{"formula": "ScHf2S6", "sg": "No. 164", "xc": "r2SCAN+rVV10", "enthalpy of formation [eV per atom]": -1.69}
{"formula": "Mg2GeO4", "sg": "Fd-3m", "xc": "PET-MAD corrected by r2SCAN, by classical dynamics", "remark": "an upper limit", "log10 O self-diffusivity (or upper limit) in MD simulations with a DFT-corrected force field at T = 1200 K and 2% O-site vacancy concentration [cm²/s]": -8.39, "log O-ion conductivity (or upper bound) at 1200 K with 2% O vacancies [log₁₀ of S/cm]": -2.87}
{"formula": "Na2MgGeO4", "sg": "No. 20", "xc": "hybrid DFT (HSE06)", "magnetic moment per atom [μB/atom]": 0.00}
{"formula": "lithium calcium germanate", "sg": "No. 121", "xc": "DFT (r2SCAN)", "magnetic moment per atom [μB/atom]": 0.00}